Computed values

We ran rev-vdW-DF2//r²SCAN+rVV10 on the reaction Ru(tmm)(CO)3 → Ru(tmm)(CO)2* + CO* (Ru(tmm)(CO)3 = tricarbonyl(trimethylenemethane)ruthenium) at a full inhibitor layer of (3-aminopropyl)triethoxysilane (bound by APTES → SiC9H22NO3* + ½ H2; 1.3 per nm²) on bare Ru(0001) (1.57 nm² cell) (remark: not checked against measurements; the inhibitors move aside, over an unknown barrier) and found that its reaction energy to the adsorbed products, relative to the separated reactants is -2.84 eV.
We ran transition-state theory on rev-vdW-DF2//r²SCAN+rVV10 on tricarbonyl(trimethylenemethane)ruthenium adsorbed on a full inhibitor layer of 1,2-ethanedithiol (bound by ethanedithiol + NH2* → C2H5S2* + NH3; 3.4 per nm²) on a-Si3N4 surface bearing 4.3 NH2 groups and 4.3 NH groups per nm² (at a gas pressure of 10 Pa, in a 1.16 nm² simulation cell) (remark: not checked against measurements; one patch of a glass that a learned potential made; the reference layer relaxed to a lower form; the slab has a lower form; with estimated vibrations) and found that its log10 θ_eq of the intact molecule at 250 °C, neglecting reactions is -10.0.
We ran rev-vdW-DF2//r²SCAN+rVV10 on the reaction Ta(NtBu)(NMe2)3 → C10H26N4Ta* + H* (by C-H scission; Ta(NtBu)(NMe2)3 = (tert-butylimido)tris(dimethylamido)tantalum) at a full inhibitor layer of (dimethylamino)trimethylsilane (bound by SiMe3(NMe2) → SiC5H14N* + ½ H2; 2.0 per nm²) on clean Mo(110) (slab cell with a surface area of 1.54 nm²) (remark: not checked against measurements) and found that its transition-state energy relative to the separated reactants is 0.82 eV, its ΔE‡ (from the adsorbed state) is 1.33 eV and its transition-state destabilization by the inhibitor (positive if raised), inhibited minus uninhibited surface at their respective best sites is 3.79 eV.
When tricarbonyl(2,3-dimethylbutadiene)ruthenium adsorbed on bare TiC(100) surface (slab cell with a surface area of 1.21 nm²) is calculated with RPBE//r²SCAN+rVV10 (remark: not checked against measurements), the adsorption energy for molecular (undissociated) adsorption, negative if favorable is 0.55 eV.